Compound; Space group; Case; Functional; E_vac − EF [eV]
CsF2 (cesium fluoride); I4/mmm; (001)-oriented surface, 17.8 Å film; vdW-DF3-opt1; 7.2